{"formula": "Ta substituting for Sc at the Σ3 (112)[1-10] symmetric tilt grain boundary in L12 Al3Sc", "case": "substituting on the most compressed Sc site, one solute atom per 1.64 nm²", "xc": "r2SCAN", "remark": "not checked against measurements", "segregation energy from a substitutional site in bulk Al3Sc (negative if bound) [eV]": -0.69}